First-principles data

When the band of the O-H stretch of hydrogen-bonded OH bonded to Si (2 modes per cell) at the reacting site before the step B-O-H* + HfCl4 → B-O-HfCl3* + HCl (earlier: BCl3 binds at O-H and loses Cl as HCl, then H2O replaces the grafted group's Cl with OH, releasing HCl (twice)) on α-cristobalite SiO2(101) slab bearing 4.9 single silanols (≡Si-OH) per square nanometer of surface (cell area 1.6 nm²) is calculated with PBEsol (remark: not checked against measurements), the out-of-plane IR intensity per cell is 200 km/mol. We ran HSE06 on Ca_W defect in a free-standing 2H-WS2 monolayer (remark: such values missed their lab check) and found that its acceptor ionization energy (0/1-) is 1.10 eV, its (0/1-) thermodynamic transition level below the conduction band edge is 1.26 eV, its Fermi-level position of the 0/-1 charge-state transition, with the vacuum level as zero is -5.02 eV, its (1-/2-) thermodynamic transition level above the valence band edge is 2.11 eV, its (1-/2-) thermodynamic transition level below the conduction band edge is 0.25 eV and its Fermi-level position of the -1/-2 charge-state transition, with the vacuum level as zero is -4.00 eV. We ran binary-encounter-Bethe (BEB) theory on G0W0 levels//ωB97X-D3(BJ) on gaseous Ru(C6H6)2 (name: bis(benzene)ruthenium) (remark: not checked against measurements) and found that its maximum total EI cross section is 38.3 Å² and its electron energy at the peak of the ionisation cross section is 69 eV. When an ordered monolayer of the alcohol C10H5F17O (R-OH → RO* + H*, R = 1H,1H,2H,2H-perfluorodecyl, H* on a surface anion) on clean β-Ga2O3 (010) surface (2-molecule cell, 2.91 molecules/nm²) is calculated with rev-vdW-DF2 (remark: this kind of calculation missed its lab check; such tilts were far too large), the mean chain tilt from the substrate normal is 42 degrees. We ran B2GP-PLYP-D3(BJ)//ωB97X-D3(BJ) on the gas-phase ion-pair formation e⁻ + CrCp(CO)2(NO) → CrCp(CO)(NO)⁻ + CO⁺ + e⁻ (remark: not checked against measurements; the double hybrid and the other functionals disagree) and found that its thermodynamic threshold (T = 0 K) is 17.07 eV. When AlP (F-43m) at a substitutional O doping level of 3.8×10²⁰ cm⁻³ (P-site dopant fraction x = 1.56%) (periodic impurity array (q = 0), undoped r2SCAN latt. params., site sym. 3m, w/o SOC) is calculated with TASK on r2SCAN geometries (remark: not checked against measurements), the theoretical ⟨E⟩ − E_v of the majority-spin impurity band in the bandgap is 1.53 eV, the theoretical bottom of the majority-spin impurity band in the band gap, measured from the valence band maximum is 1.40 eV, the theoretical upper limit of the majority-spin band of impurity gap states above the valence-band maximum (VBM) is 1.57 eV, the in-gap impurity band filling (majority spin) is 100 %, the percentage oxygen character of the dopant-induced in-gap band in the majority spin channel is 13 % and the total projected weight on O's neighbors of the in-gap impurity states in the majority spin channel is 37 %. We ran r2SCAN on diffusion of Sn within the plane of the Σ3 (112)/[1-10] symmetric tilt GB of FCC Rh (remark: this method missed its lab check) and found that its vacancy-mediated migration barrier of substitutional Sn on Rh sites along [1-10], as an Sn–vacancy pair is 1.36 eV, its vacancy-mediated migration barrier of substitutional Sn on Rh sites along [11-1], as an Sn–vacancy pair is 1.50 eV, its Sn interstitial/interstitialcy migration energy, [1-10] direction is 0.91 eV and its Sn interstitial/interstitialcy migration energy, [11-1] direction is 1.06 eV. When Ru(CO)4 adsorbed on Al-terminated RuAl(100) precovered with 13.0 H per nm² (1.07 nm² cell) is calculated with rev-vdW-DF2 (remark: the layer rearranges into a higher form than its reference, and a lower one may exist; it may split as it lands), the nearest surface Al distance from adsorbate Ru is 2.56 Å, the shortest bond between an Ru atom of the adsorbate and an Ru atom of the surface is 3.12 Å, the nearest surface Ru distance from adsorbate C is 2.07 Å, the nearest surface Al distance from adsorbate C is 2.10 Å, the nearest surface Al distance from adsorbate O is 1.90 Å and the longest ruthenium-carbon bond length in the adsorbate is 2.34 Å. We ran r2SCAN+rVV10 on the band of the symmetric Al-C stretch of CH3 bonded to Al (one mode per cell) at the reacting site after the step Si-H* + AlMe3 → Si-AlMe2* + CH4 on H-passivated Si(100)-2×1 surface made up of H–Si–Si–H dimers (cell area 1.2 nm²) (remark: the product may have lower forms) and found that its harmonic vibrational wavenumber ν̃ is 582 cm-1. When the Au interstitial (Au_i) in trigonal Te (atoms exchanged with reservoirs of the pure elements) is calculated with HSE06 (remark: an unsure finite-size correction; a lower state may be missing; not checked against measurements), the defect formation energy with E_F halfway between the VBM and CBM is 1.00 eV, the preferred defect charge q with the electron chemical potential at mid-gap is 1 e and the defect formation energy ΔH_D,q (q = +1, E_F = E_V) is 0.70 eV. We ran r2SCAN on an O atom (bonded to 2 In and 2 Zn; to 2 In and 3 Zn without the defect; 3.80 Å from the defect) at interstitial H (charge -1; as H on metal; nearest metals Zn at 1.7 Å, In at 1.9 Å, Zn at 2.9 Å, Zn at 3.3 Å and Zn at 3.4 Å) in indium zinc oxide (amorphous, 1 In per 1 Zn) (remark: such values missed their lab check; a learned potential made the glass; usually not the lowest form at this charge; includes a lasting rearrangement of the glass) and found that its ¹⁷O quadrupolar coupling constant C_Q is 1.91 MHz and its EFG asymmetry parameter η is 0.64. When interstitial F at the MoSi2(110)/TaN(0001) coincidence interface (tetragonal MoSi2, N-terminated WC-type TaN) (1 solute per 0.71 nm², 4:9 surface unit cell match, twist angle 0.1°, TaN strain 2.8% and 2.5%) is calculated with PBEsol (remark: the same calculation in r2SCAN missed its lab check; an idealized interface, with no sites tried inside the TaN; the fracture surfaces are metastable), the effect of solute on work of separation, per solute atom, Rice-Wang (positive = cohesion-enhancing, negative = embrittling), MoSi2-side fracture surface carrying the solute is -2.32 eV. We ran HSE06 on r2SCAN geometries on a metal with a share of the trapped electrons at interstitial H (charge -1; with two electrons trapped on metals) in indium zinc oxide (amorphous, 1 In per 2 Zn) (remark: such values missed their lab check, which had only other elements; a learned potential made the glass; most sites may ionize in a larger cell; most sites include a lasting rearrangement of the glass; most sites are probably less stable than at charge +1) and found that its 32-site mean of the magnitude of C_Q = eQV_zz/h for In-115 where the atom in question is In is 293 MHz, its unsigned quadrupolar coupling C_Q of the ¹¹⁵In nucleus, lowest value among 32 sites where the species is In is 111 MHz, its maximum magnitude of the ¹¹⁵In quadrupolar coupling constant C_Q over 32 In sites is 527 MHz, its 1σ spread in the magnitude of C_Q(¹¹⁵In) across 32 In sites is 106 MHz, its average magnitude of C_Q = e²qQ/h for ¹¹⁵In over the 12 sites with In–O coordination number 3 is 363 MHz and its average magnitude of C_Q = e²qQ/h for ¹¹⁵In over the 16 sites with In–O coordination number 4 is 276 MHz. When the band of the C-H stretch of CH3 bonded to N (the 4th highest in wavenumber of 4 such; one mode per cell) at the reacting site after the step Ti(NMe2)4 → Ti(NMe2)3* + NMe2* on clean Ru(0001) (cell area 1.0 nm²) is calculated with rev-vdW-DF2 (remark: not checked against measurements; the product may have lower forms), the out-of-plane IR intensity per cell is 0.5 km/mol. When polar orthorhombic (Pca21) ZrO2 with Nd on 6.25% of the cation sites and compensating vacancies on 1.56% of the O sites ((001) film at -2% biaxial strain, one quasi-random Zr30Nd2O63 cell, uniform polarization reversal through the tetragonal structure) is calculated with HSE06 on r2SCAN+rVV10 geometries (remark: 4f levels left out), the theoretical band-gap energy (at the transition state) is 5.0 eV. When the gas-phase ligand exchange Ni(CH2CHCH2)Cp + Ga(CH3)3 → Ni(CH3)Cp + Ga(CH2CHCH2)(CH3)2 is calculated with collision-limit rate theory on r2SCAN-D4//ωB97X-D3(BJ) (remark: not checked against measurements; no saddle was found, and the real rate may be far lower; part of the path wasn't followed, so the barrier may be higher; one step's saddle wasn't found in DFT; needs a change of spin, so may be far slower), the log10 of the upper limit to the high-pressure rate constant (cm³ molecule⁻¹ s⁻¹) for the singlet pathway at 100 °C is -27.5, the log10 of the upper limit to the high-pressure rate constant (cm³ molecule⁻¹ s⁻¹) for the singlet pathway at 200 °C is -23.1, the log10 of the upper limit to the high-pressure rate constant (cm³ molecule⁻¹ s⁻¹) for the singlet pathway at 300 °C is -20.3 and the log10 of the upper limit to the high-pressure rate constant (cm³ molecule⁻¹ s⁻¹) for the singlet pathway at 400 °C is -18.3. When the pre-reactive complex for the protonolysis reaction AlCl3 + CH3CH2OH → Al(CH3CH2O)Cl2 + HCl in the gas phase (multiplicity = 1) is calculated with r2SCAN-D4//ωB97X-D3(BJ) (remark: not checked against measurements), the relative enthalpy ΔH at 298 K (isolated reactants taken as zero) is -137.0 kJ mol⁻¹. We ran PBEsol on HSE06 geometries on interstitial H (charge +2; spin moment 1 μB; 5.0 Å into the amorphous Hf0.5Zr0.5O2 from the interface; nearest its centre are H at 0.0 Å, O at 1.0 Å and O at 2.1 Å) in a stack of a-Hf0.5Zr0.5O2 on a-SiO2 (remark: atoms' shifts narrowly missed their lab check; one small model of the interface) and found that its initial-state O 1s XPS shift produced by the defect at a single atomic site 1.0 Å from its center is 1.58 eV, its initial-state O 1s XPS shift produced by the defect at a single atomic site 2.1 Å from its center is 0.48 eV, its initial-state O 1s XPS shift produced by the defect at a single atomic site 2.4 Å from its center is 0.29 eV, its initial-state Zr 3d XPS shift produced by the defect at a single atomic site 2.6 Å from its center is 0.39 eV, its initial-state O 1s XPS shift produced by the defect at a single atomic site 2.7 Å from its center is 0.24 eV and its initial-state Zr 3d XPS shift produced by the defect at a single atomic site 2.7 Å from its center is 0.38 eV. When the etch step *TaOCl + *Cl → TaOCl2(g) (the Ta is an adatom, and takes Cl from the terrace) on Ta(110) + 4.9 Cl nm⁻² (terrace) (1.23 nm² surface cell) is calculated with transition-state theory on rev-vdW-DF2//r2SCAN+rVV10 (remark: not checked against measurements; the products lie above the transition state), the log10 k for crossing the barrier at 25 °C (k in s⁻¹) is 4.3, the log10 k for crossing the barrier at 250 °C (k in s⁻¹) is 7.8 and the log10 k for crossing the barrier at 600 °C (k in s⁻¹) is 9.6. We ran harmonic transition-state theory on rev-vdW-DF2 on SiHCH3* → CH3* + SiH* on the Ni/Si-terminated NiSi(010) surface (b < a < c) (remark: this method missed its lab check on barriers) and found that its log10 of the rate constant of the forward reaction in s⁻¹ at 200 °C is 3.6, its log10 of the rate constant of the forward reaction in s⁻¹ at 300 °C is 5.1, its log10 of the rate constant of the forward reaction in s⁻¹ at 400 °C is 6.2 and its common logarithm of the rate constant of the back reaction in s⁻¹ per site, at 300 °C and unit coverages is 4.6. When Pb on the Al site (Pb_Al) in Al8SbAs7 (F-43m) (ordered alloy, 16e, As×4 at 2.48 Å on average) is calculated with r2SCAN with HSE06 band edges (remark: this method missed its lab check), the highest thermodynamically stable charge state is 1 e. We ran PBEsol on wurtzite ZnO with 8.33% of the anions replaced by S (Zn48O44S4 cell at zero stress, most favorable ferroelectric switching path found without constraints in 48 formula units) (remark: not checked against measurements) and found that its polarization switching barrier is 60.0 meV per formula unit. We ran r2SCAN on diffusion of B-site La via B vacancies in BN (F-43m) (path: the lowest for long-range travel, charge -3) (remark: not checked against measurements) and found that its migration barrier at a hydrostatic volumetric strain of -1.5% is 4.967 eV, its migration barrier at a hydrostatic volumetric strain of +1.5% is 4.947 eV, its lowest migration barrier over all orientations under -2% biaxial strain in the (001) plane is 5.189 eV, its lowest migration barrier over all orientations under +2% biaxial strain in the (001) plane is 4.919 eV, its migration energy at -1% strain under uniaxial stress along [110], most favorable orientation is 5.118 eV and its migration energy at +1% strain under uniaxial stress along [110], most favorable orientation is 4.883 eV. When the band of the symmetric N-H stretch of weakly hydrogen-bonded NH2 bonded to Si (3 modes per cell) at the reacting site before the step N-H* + Mo(NtBu)2(NMe2)2 → N-Mo(NtBu)2(NMe2)* + HNMe2 on (0001) face of beta-Si3N4 carrying 6.0 NH2 sites and 6.0 NH sites per nm² (cell area 1.5 nm²) is calculated with r2SCAN+rVV10, the mean internuclear distance r of the bonds taking part in the stretch is 1.011 Å, the Cartesian IFC between the bonded atoms in the bond direction is 41.8 eV/Å² and the length of the H···N hydrogen bond is 2.24 Å.